KTiZr2O6 (space group P4/mmm) by GGA-PBEsol → average volume per atom 13.3 Å3/atom
MnCuRbS₂ (space group #119), (100) in-plane biaxial strain of -0.5% by GGA-PBEsol → average volume per atom 20.0 Å3/atom